Computed values

Q: What does LAK on r²SCAN geometries give for an O atom (bonded to 2 Ga and 2 Zn; to 1 Ga and 2 Zn without the defect; 3.62 Å from the defect) at an O vacancy (charge +2; the missing O was bonded to 1 Ga and 3 Zn; nearest metals Zn at 2.0 Å, Zn at 2.1 Å, Zn at 2.1 Å, Ga at 2.5 Å and Zn at 3.2 Å) in amorphous mixed oxide of indium, gallium and zinc in the atomic proportions 1:3:6 (remark: such values missed their lab check; a learned potential made the glass)?
A: The ¹⁷O QCC (C_Q) is -1.78 MHz.

Task: estimate the r²SCAN with semicore states result for an O atom (bonded to 1 In and 2 Ga at 1.84 to 2.18 Å) in amorphous indium-gallium oxide (2:1 In:Ga) (quenched, defect-free, sample ID 8) (remark: such values missed their lab check; a learned potential made the glass).
Answer: ¹⁷O QCC (C_Q) -3.85 MHz

Q: What does r2SCAN meta-GGA give for an O atom (bonded to 1 In, 1 Ga and 1 Zn; 2.80 Å from the defect) at an O vacancy with one H 3.5 Å away (charge -1; as H on metal; the missing O was bonded to 3 In and 1 Zn; the metals nearest to the vacant site are Zn at 1.5 Å, Zn at 1.7 Å, Zn at 1.8 Å, Zn at 2.4 Å and Zn at 3.2 Å) in amorphous-phase InGaZnO<sub>4</sub> (remark: such values missed their lab check; a learned potential made the glass; metals trap two of the electrons, and in HSE06 such forms are almost never as stable as charge +1; includes a lasting rearrangement of the glass)?
A: The ¹⁷O QCC (C_Q) is 4.24 MHz and the asymmetry η<sub>Q</sub> of the quadrupole coupling tensor is 0.52.

Q: What does LAK on r²SCAN geometries give for an O atom (bonded to 2 Ga and 1 Zn at 1.82 to 1.98 Å) (the higher in coupling of 2 such) in amorphous Ga-Zn oxide (Ga:Zn = 2:1) (defect-free, quenched sample 3) (remark: such values missed their lab check; a learned potential made the glass)?
A: The ¹⁷O QCC (C_Q) is 4.90 MHz.

Q: What does HSE06 on r²SCAN geometries give for an O atom (bonded to 2 Ga and 2 Zn; to 1 Ga and 2 Zn without the defect; 2.95 Å from the defect) at interstitial H (charge -1; as H on metal; nearest metals Ga at 1.5 Å, Ga at 2.6 Å, Zn at 2.9 Å, Zn at 3.0 Å and Ga at 3.1 Å) in amorphous gallium-zinc oxide (1:2 Ga:Zn) (remark: such values missed their lab check; a learned potential made the glass; usually not the lowest form at this charge; includes a lasting rearrangement of the glass)?
A: The ¹⁷O QCC (C_Q) is 3.14 MHz.

Task: estimate the r²SCAN with semicore states result for an O atom (bonded to 4 Ga at 1.85 to 2.18 Å) in amorphous Ga-Zn oxide (Ga:Zn = 5:1) (defect-free, quenched sample 4) (remark: such values missed their lab check; a learned potential made the glass).
Answer: ¹⁷O QCC (C_Q) 4.18 MHz

Task: estimate the HSE06 on r²SCAN geometries result for an O atom (bonded to 3 In and 1 Zn; 3.24 Å from the defect) at an O vacancy with one H 3.2 Å away (charge -1; as H on metal; the missing O was bonded to 1 In, 1 Ga and 1 Zn; the metals nearest to the vacant site are In at 1.7 Å, In at 2.0 Å, In at 2.3 Å, Zn at 2.3 Å and Zn at 3.7 Å) in amorphous mixed oxide of indium, gallium and zinc in the atomic proportions 5:1:6 (remark: such values missed their lab check; a learned potential made the glass; the structure isn't a minimum in HSE06; metals trap two of the electrons, and in HSE06 such forms are almost never as stable as charge +1).
Answer: ¹⁷O QCC (C_Q) -2.62 MHz

Task: estimate the r2SCAN meta-GGA result for an O atom (bonded to 2 In and 1 Ga; 3.64 Å from the defect) at interstitial H (charge +1; as a hydroxyl; nearest metals In at 2.4 Å, In at 2.6 Å, Ga at 2.8 Å, In at 2.8 Å and In at 3.0 Å) in amorphous indium-gallium oxide (3:1 In:Ga) (remark: such values missed their lab check; a learned potential made the glass; includes a lasting rearrangement of the glass).
Answer: ¹⁷O QCC (C_Q) 5.21 MHz and asymmetry η<sub>Q</sub> of the quadrupole coupling tensor 0.28

Q: What does HSE06 on r²SCAN geometries give for an O atom (bonded to 1 Ga and 2 Zn; 3.54 Å from the defect) at interstitial H (charge -1; as H on metal; nearest metals Zn at 1.7 Å, Zn at 1.8 Å, Ga at 3.0 Å, Ga at 3.1 Å and Ga at 3.1 Å) in amorphous gallium-zinc oxide (1:1 Ga:Zn) (remark: such values missed their lab check; a learned potential made the glass; usually not the lowest form at this charge)?
A: The ¹⁷O QCC (C_Q) is 5.74 MHz.

Task: estimate the LAK on r²SCAN geometries result for an O atom (bonded to 1 In and 2 Ga at 1.84 to 2.19 Å) in amorphous mixed oxide of indium, gallium and zinc in the atomic proportions 1:4:1 (quenched, defect-free, sample ID 8) (remark: such values missed their lab check; a learned potential made the glass).
Answer: ¹⁷O QCC (C_Q) 4.95 MHz

Q: What does LAK on r²SCAN geometries give for an O atom (bonded to 3 Ga; 3.30 Å from the defect) at an O vacancy (charge +2; the missing O was bonded to 3 Ga; nearest metals Ga at 1.8 Å, Ga at 2.0 Å, Ga at 2.3 Å, Ga at 2.5 Å and Ga at 3.2 Å) in amorphous indium-gallium oxide (1:5 In:Ga) (remark: such values missed their lab check; a learned potential made the glass; includes a lasting rearrangement of the glass)?
A: The ¹⁷O QCC (C_Q) is 6.25 MHz.

Q: What does LAK on r²SCAN geometries give for an O atom (bonded to 4 In at 2.13 to 2.31 Å) in amorphous mixed oxide of indium, gallium and zinc in the atomic proportions 4:1:1 (quenched, defect-free, sample ID 6) (remark: such values missed their lab check; a learned potential made the glass)?
A: The ¹⁷O QCC (C_Q) is 2.10 MHz.

Task: estimate the r²SCAN with semicore states result for an O atom (bonded to 2 In, 1 Ga and 1 Zn at 1.89 to 2.19 Å) in amorphous In-Ga-Zn oxide (In:Ga:Zn = 3:2:1) (defect-free, quenched sample 3) (remark: such values missed their lab check; a learned potential made the glass).
Answer: ¹⁷O QCC (C_Q) 1.68 MHz

Q: What does LAK on r²SCAN geometries give for an O atom (bonded to 2 In and 1 Ga at 1.82 to 2.17 Å) in amorphous In-Ga oxide (In:Ga = 1:2) (defect-free, quenched sample 3) (remark: such values missed their lab check; a learned potential made the glass)?
A: The ¹⁷O QCC (C_Q) is 4.00 MHz.

Task: estimate the r²SCAN with semicore states result for an O atom (bonded to 4 In at 2.09 to 2.22 Å) in amorphous In-Zn oxide (In:Zn = 5:1) (defect-free, quenched sample 3) (remark: such values missed their lab check; a learned potential made the glass).
Answer: ¹⁷O QCC (C_Q) -2.77 MHz

Q: What does r²SCAN with semicore states give for an O atom (bonded to 1 In, 1 Ga and 2 Zn at 1.93 to 2.28 Å) in amorphous mixed oxide of indium, gallium and zinc in the atomic proportions 1:2:1 (quenched, defect-free, sample ID 7) (remark: such values missed their lab check; a learned potential made the glass)?
A: The ¹⁷O QCC (C_Q) is 3.46 MHz.

Q: What does LAK on r²SCAN geometries give for an O atom (bonded to 3 In and 1 Zn; 3.87 Å from the defect) at an O vacancy holding one H (charge +1; as H on metal; the missing O was bonded to 1 In and 2 Zn; nearest metals Zn at 1.9 Å, Zn at 2.0 Å, In at 2.1 Å, In at 3.3 Å and Ga at 3.4 Å) in amorphous mixed oxide of indium, gallium and zinc in the atomic proportions 3:1:2 (remark: such values missed their lab check; a learned potential made the glass)?
A: The ¹⁷O QCC (C_Q) is -2.61 MHz.

Task: estimate the LAK on r²SCAN geometries result for an O atom (bonded to 1 In and 2 Ga; to 2 In and 2 Ga without the defect; 2.46 Å from the defect) at an O vacancy holding one H (charge +1; as H on metal; the missing O was bonded to 1 In and 2 Ga; nearest metals Ga at 1.9 Å, In at 2.3 Å, Ga at 2.8 Å, In at 3.5 Å and In at 3.6 Å) in amorphous indium-gallium oxide (1:1 In:Ga) (remark: such values missed their lab check; a learned potential made the glass).
Answer: ¹⁷O QCC (C_Q) 5.02 MHz

Task: estimate the r2SCAN meta-GGA result for an O atom (bonded to 2 In and 2 Zn; 2.09 Å from the defect) at interstitial H (charge -1; as a hydroxyl; nearest metals Ga at 2.2 Å, Zn at 2.3 Å, In at 2.4 Å, In at 3.0 Å and In at 3.0 Å) in amorphous In-Ga-Zn oxide (In:Ga:Zn = 2:1:1) (remark: such values missed their lab check; a learned potential made the glass; it may ionize in a larger cell; metals trap two of the electrons, and in HSE06 such forms are almost never as stable as charge +1; the sign means little, as η is near 1).
Answer: ¹⁷O QCC (C_Q) 2.40 MHz and asymmetry η<sub>Q</sub> of the quadrupole coupling tensor 0.90

Task: estimate the r2SCAN meta-GGA result for an O atom (bonded to 4 In; to 3 In without the defect; 2.40 Å from the defect) at an O vacancy (charge +2; the missing O was bonded to 3 In; nearest metals In at 2.0 Å, In at 2.1 Å, In at 2.2 Å, In at 3.4 Å and In at 3.6 Å) in amorphous In2O3 (remark: such values missed their lab check; a learned potential made the glass).
Answer: ¹⁷O QCC (C_Q) 4.51 MHz and asymmetry η<sub>Q</sub> of the quadrupole coupling tensor 0.20

Q: What does LAK on r²SCAN geometries give for an O atom (bonded to 4 In; 2.78 Å from the defect) at interstitial H (charge +1; as a hydroxyl; nearest metals Zn at 2.5 Å, In at 2.7 Å, In at 2.8 Å, In at 2.8 Å and In at 3.4 Å) in amorphous mixed oxide of indium, gallium and zinc in the atomic proportions 10:1:1 (remark: such values missed their lab check; a learned potential made the glass)?
A: The ¹⁷O QCC (C_Q) is 2.98 MHz.

Task: estimate the HSE06 on r²SCAN geometries result for an O atom (bonded to 4 Zn; to 1 In and 3 Zn without the defect; 3.93 Å from the defect) at an O vacancy with one H 3.5 Å away (charge -1; as H on metal; the missing O was bonded to 1 In and 3 Zn; the metals nearest to the vacant site are In at 1.6 Å, Zn at 1.9 Å, Zn at 2.6 Å, Zn at 2.6 Å and Zn at 3.0 Å) in amorphous In-Zn oxide (In:Zn = 1:5) (remark: such values missed their lab check; a learned potential made the glass; metals trap two of the electrons, and in HSE06 such forms are almost never as stable as charge +1; includes a lasting rearrangement of the glass).
Answer: ¹⁷O QCC (C_Q) -2.17 MHz

Q: What does HSE06 on r²SCAN geometries give for an O atom (bonded to 1 In and 3 Zn; 3.13 Å from the defect) at an O vacancy holding one H (charge -1; as H on metal; the missing O was bonded to 1 In and 2 Zn; nearest metals Zn at 1.6 Å, Zn at 1.8 Å, In at 1.8 Å, In at 2.8 Å and Zn at 2.8 Å) in amorphous mixed oxide of indium, gallium and zinc in the atomic proportions 1:1:4 (remark: such values missed their lab check; a learned potential made the glass; metals trap two of the electrons, and in HSE06 such forms are almost never as stable as charge +1)?
A: The ¹⁷O QCC (C_Q) is -1.63 MHz.

Q: What does LAK on r²SCAN geometries give for an O atom (bonded to 3 Ga at 1.85 to 1.97 Å) in amorphous-phase Ga<sub>2</sub>O<sub>3</sub> (quenched, defect-free, sample ID 5) (remark: such values missed their lab check; a learned potential made the glass)?
A: The ¹⁷O QCC (C_Q) is 4.79 MHz.